Compound	Space group	System	Method	Remark	Result
gas-phase conversion of Rh(CH3O)F5 to Rh(CH3O)2F4 via protonolysis by CH3OH with release of HF	-	-	PBE0-D3(BJ)//ωB97X-D3(BJ)	the same calculation in ωB97M-V missed its lab check on activation energies; spin-contaminated; a ground state's spin is unsure	enthalpy barrier at 298 K with respect to the free reactants on the doublet potential energy surface 64.3 kJ/mol
bixbyite In2O3	Ia-3	Hf on In's site next to interstitial O, charge 0, spin 1/2, on the In site with 6 O at a mean 2.19 Å, about C1 symmetry, nucleus: O with 3 In at 2.11 to 2.23 Å and 1 Hf at 2.16 Å, 2.49 Å from the atom with the most spin	r2SCAN on HSE06 geometries	this charge is never the stable one	¹⁷O CQ -0.86 MHz; atomic spin population (Voronoi partitioning) 0.026 electrons
N_O near the a-Al2O3/a-InGaZn4O7 interface	-	mixed Al/Ga/Zn coordination (1/2/1), 1.0 Å inside a-InGaZn4O7 from interface 1	HISS	one site in one model; a metastable level in HSE06; includes a wider rearrangement of the stack; not converged with the cell's size; the same calculation in HSE06 missed its lab check	defect level (+4/+3) above EV of a-InGaZn4O7 1.26 eV
interstitial Sb in amorphous Mo2C	-	optimized from starting points in the largest free-volume pockets, avg. over sites	DFT (r2SCAN)	a learned potential made the glass	net atomic charge of Sb from Bader analysis, saddle point of the easiest hop -0.26 e; Bader volume of Sb at the saddle point of the lowest-barrier hop 19.5 Å^3; atomic magnetic moment of Sb at the saddle of the minimum-barrier hop 0 Bohr magnetons; nearest-neighbor distance of Sb at the saddle point of the lowest-barrier hop 2.56 angstrom
reactant adduct in the vapor-phase protolysis step Al(CH3O)(CH3)2 + CH3OH → Al(CH3O)2(CH3) + CH4	-	S = 0	ωB97M-V//ωB97X-D3(BJ)	not checked against measurements	ΔH_298 with respect to the isolated reactants -82.6 kJ/mol
alpha-quartz SiO2	P3_221	Zr–F complex (Zr_Si–F_i), most stable geometry for each charge state	DFT (r2SCAN)	the supercell may bias an open shell's anisotropy; not checked against measurements	biaxial strain coefficient of the formation energy, (001) plane, tensile strain positive, charge state q = 0 -108 meV/%; rate of change of the formation energy with uniaxial-stress tensile strain along [100], q = 0, lowest value over orientations -82 meV/%; highest slope of formation energy vs. tensile strain among defect orientations, uniaxial stress along [100], charge 0 -13 meV/%
wurtzite AlN co-doped with Ga (8.33% of cation sites) and Y (8.33% of cation sites)	-	zero stress, single Al40Ga4Y4N48 SQS, homogeneous polarization switching via the nonpolar h-BN-like phase	DFT (LDA)	not checked against measurements	polarization switching barrier 209.3 meV per formula unit; reaction energy of polarization switching, E_final − E_initial, without dopant rearrangement 2.7 meV per formula unit
the gas-phase dissociative ionization e⁻ + Cr(CO)5(N2) → Cr(CO)5⁺ + N2 + 2 e⁻	-	-	PBE0-D3(BJ)//ωB97X-D3(BJ)	a ground state's spin is unsure	thermodynamic energy threshold E_thr at 0 K 8.91 eV
GaN	-	As–Zn complex (As_N–Zn_Ga), charge 0, spin 1/2, about Cs symmetry, nucleus: Zn with 3 N at 1.96 Å and 1 As at 2.37 Å, part of the defect, 2.37 Å from the atom with the most spin	hybrid DFT (HSE06)	the isotropic part lacks core polarization	principal component of A(⁶⁷Zn) with the smallest absolute value -9.33 MHz; intermediate-magnitude principal value of the ⁶⁷Zn hyperfine tensor -45.6 MHz; zinc-67 hyperfine interaction along the principal axis of strongest coupling -46.1 MHz
the reaction HF* + O* → OH* + F* on Pt(111)	-	-	RPBE//rev-vdW-DF2	the top lies below the separated reactants or products	transition-state energy relative to the separately adsorbed reactants 0.48 eV
Ta(110)/w-Ga0.67Sc0.33N(0001)/Ta(110) capacitor in short circuit	-	8 cation planes thick, ordered alloy with zigzag chains of the rarer cation, bcc Ta strained to fit the film, single domain, planes counted from the interface that the polarization points away from	r2SCAN+rVV10	not checked against measurements; the electrode is strained by up to 6.4%; an interface reacted	average cation Bader charge in cation layer 1 0.96 e; average cation Bader charge in cation layer 2 1.68 e; average cation Bader charge in cation layer 3 1.70 e; average cation Bader charge in cation layer 4 1.69 e; average cation Bader charge in cation layer 5 1.70 e; average cation Bader charge in cation layer 6 1.70 e
CH3CH(CH3)OH(ads) → CH3CH(CH2)OH(ads) + H(ads) on MeCp-covered Ir(111) (1.9 MeCp/nm²)	-	A = 1.61 nm²	rev-vdW-DF2	this method missed its lab check on clean surfaces' barriers	ETS − EIS, with the adsorbed reactant as initial state 0.78 eV
diffusion of Re along the (11-21)[1-100] symmetric tilt GB in hcp Ru	-	-	RPBE	the same calculation in r2SCAN missed its lab check	Re–V pair migration energy along [1-100] (Ru sites) 1.39 eV; Re–V pair migration energy along [11-2-6] (Ru sites) 1.44 eV
Pt(111)/w-Al0.67Sc0.33N(0001)/Pt(111) capacitor in short circuit	-	8 cation planes thick, ordered alloy with zigzag chains of the rarer cation, fcc Pt strained to fit the film, abrupt single-domain model, with Hf in place of all the outermost cations at its top interface, polarized toward the top interface, at the interface that the polarization points away from	r2SCAN+rVV10	not checked against measurements	areal density of contacts between nitrogen in the film and platinum in the electrode 10.9 per nm²; shortest distance from a film nitrogen atom to an electrode platinum atom 2.10 angstrom; average contact length d_avg from nitrogen in the film to platinum in the electrode 2.13 angstrom; areal density of contacts between scandium in the film and platinum in the electrode 14.5 per nm²; shortest distance from a film scandium atom to an electrode platinum atom 2.65 angstrom; average contact length d_avg from scandium in the film to platinum in the electrode 3.30 angstrom
the reaction Cu(dmap)2* → Cu(CH3N(CH3)CH2C(CH3)O)(dmap)* + H* on Al-terminated θ-CuAl2(001) precovered with 2.7 CH3CH(CH2)CH3 per nm²	-	1.83 nm² cell, dmap: 1-dimethylamino-2-propoxide	optB88-vdW//rev-vdW-DF2	the same calculation in rev-vdW-DF2 missed its lab check on clean surfaces' barriers; the surface itself rearranges; the layer rearranges into a higher form than its reference, and a lower one may exist; the search may have missed a lower arrangement of the layer	ETS − EIS, with the adsorbed reactant as initial state 1.32 eV
orthorhombic (Pca2_1) ZrO2(001) ferroelectric capacitor with W(110) electrodes at zero bias	-	8 cation planes thick, bcc W strained to fit the film, abrupt single-domain model, polarization counted from cubic fluorite, with 1/2 O removed and 1/2 F added for each outermost cation at its top interface, polarized away from the top interface, planes counted from the interface that the polarization points away from	r2SCAN+rVV10	not checked against measurements	local density of states at the Fermi energy in cation plane 1 0.089 per eV per cation; local density of states at the Fermi energy in cation plane 2 0.0037 per eV per cation; local density of states at the Fermi energy in cation plane 3 0.00022 per eV per cation; local density of states at the Fermi energy in cation plane 4 2.1e-05 per eV per cation; local density of states at the Fermi energy in cation plane 5 4.9e-05 per eV per cation; local density of states at the Fermi energy in cation plane 6 0.00057 per eV per cation
SiH3CH3* dissociation into SiH2CH3* and H* on the Si-terminated (112) surface of tetragonal MoSi2 with 8.1 preadsorbed Cl atoms per nm²	-	A = 1.24 nm²	RPBE//rev-vdW-DF2	the layer has a lower arrangement that the search missed; the surface itself rearranges; the layer rearranges into a higher form than its reference, and a lower one may exist; may include a further rebuilding of the surface; it binds differently on the clean surface	change in apparent activation energy relative to the clean surface, both measured from the gas phase 2.04 eV
alpha-Al2O3	-	Ca–Cu complex (Ca_Al–Cu_i), charge 0, atom: Cu with 6 O at 2.01 to 2.13 Å and 2 Al at 2.17 to 2.29 Å, part of the defect	PBEsol ΔSCF on r2SCAN geometries	such values missed their lab check, which had only other elements	ΔEB(Cu 2p) relative to Cu_Al (q = -2) 2.37 eV
F migration toward the interior of NiSi at its Ni/Si-terminated (111) facet	-	lattice setting b < a < c, most weakly held atom of the F overlayer at 10.4 × 10¹⁴ atoms/cm² (8 per cell), the remaining atoms left on the surface, initial state the most stable surface site, final state the most stable site at depth ≤ 2.15 Å	rev-vdW-DF2	not checked against measurements; metastable, as a structure with a displaced host atom lies lower; the saddle leads to a state with another adatom moved	zero-point-exclusive overall barrier height 3.26 eV; barrier zero-point correction ΔZPE -0.02 eV
the reaction Al(N(CH3)2)2Cl* → Al(N(CH3)2)Cl* + N(CH3)2* on Al-terminated Ni2Al3(10-11)	-	-	harmonic transition-state theory on RPBE//rev-vdW-DF2	-	decadic logarithm of the forward rate coefficient in s⁻¹ at 200 °C 4.1; decadic logarithm of the forward rate coefficient in s⁻¹ at 300 °C 5.8; decadic logarithm of the forward rate coefficient in s⁻¹ at 400 °C 7.0; common logarithm of the rate constant of the back reaction in s⁻¹ per site, at 300 °C and unit coverages 4.5; log10 of the probability of reaction per surface impingement from the gas at 300 °C 0.0
reaction Rh(cod)(Cp)* → Rh(cyclo[CCH2CH2CHCHCH2CH2CH])(Cp)* + H* on Rh(211) precovered with 11.2 H per nm²	-	1.78 nm² cell, cod: 1,5-cyclooctadiene	RPBE//rev-vdW-DF2	an adsorbate's ring lies on the surface, and has nearly left its metal; the barrier may be too high, as the path starts above the reactants' lowest state; the reactant is unbound in this method, so this means little	ETS − EIS, with the adsorbed reactant as initial state 1.91 eV
Mo deposition on an Mo(110) substrate by thermal ALD with sequential exposures to Mo(CH2CHCH2)4 and then HCOOH	-	doses: 10 Pa for 2 s then 100 Pa for 10 s, with 5 s purges	a mean-field microkinetic model on r2SCAN+rVV10//rev-vdW-DF2 (worse than guessing on published processes)	this model missed its lab check; the precursor already loosens a ligand as it lands; the model has no sink for the precursor's carbon, so any that stays limits growth; saturation is unsure, as dense layers rebuild the surface	T_low of the atomic layer deposition window, scanned from 50 to 400 °C 400 °C
hydroxyl-covered monoclinic HfO2(001) with 7.6 bridged OH groups per nm²	-	band of the antisymmetric Hf-O stretch of OH bonded to two Hf (mixed with the symmetric Hf-O stretch of OH bonded to two Hf; bend of OH bonded to two Hf; 4 modes per cell), simulation cell of 1.1 nm²	r2SCAN+rVV10	less sure, as it couples to atoms that were held	fraction of the band's vibrational character from the assigned motion 53 %
amorphous Si2N2O surface bearing 1.7 NH2, 3.4 OH and 3.4 NH nm⁻²	-	O atom (in HO2; bonded to H and O; accepting an H bond from O, donating an H bond to N) of the adsorbed product of the step NH2* + H2O2 → OOH* + NH3, coverage 0.85 × 10¹⁴ cm⁻²	r2SCAN on r2SCAN+rVV10 geometries	one small patch, and a learned potential made the glass; the surface is metastable, as it has a lower form; the product may have lower forms	net Bader charge of the oxygen atom in the ground state -0.66 e